| formula | case | method | remark | energy to scavenge this O into the electrode by exchange with an inner N, which moves towards or into the interface (ΔE < 0 favourable) [eV] |
|---|---|---|---|---|
| V_O in a TiN(001)-electrode stack of amorphous Al₂O₃ | in the a-Al₂O₃ dielectric, 3.8 Å from the terminating plane of the electrode at interface 1, first shell of 3 Al, density per area 8.6×10¹³ cm⁻² | LAK | one site in one model; includes a wider rearrangement of the stack; not checked against measurements | 5.73 |